Calculated properties

## Al3SbSe4 (P2_1/m, monoclinic)
r²SCAN+rVV10 results
energy of formation: -0.81 eV/atom

## Sb2C6AsF9 (P1, triclinic)
r²SCAN+rVV10 results
energy of formation: -1.60 eV/atom

## Tm2Ca3S5 (R-3m, rhombohedral)
GGA-PBE results
energy of formation: -2.07 eV/atom

## YAgNa2Cl6 (R-3, rhombohedral)
r²SCAN results
energy of formation: -2.01 eV/atom

## sodium orthotantalate (C2/c, monoclinic)
r²SCAN results
energy of formation: -2.52 eV/atom

## CrZnSbTe (P3m1)
r²SCAN results
energy of formation: -0.17 eV/atom

## ordered Rb0.6Li0.4I (Imm2, orthorhombic)
r²SCAN+rVV10 results
energy of formation: -1.57 eV/atom

## Mg7Tb (R-3m, rhombohedral), no spin
GGA-PBE results
energy of formation: -0.02 eV/atom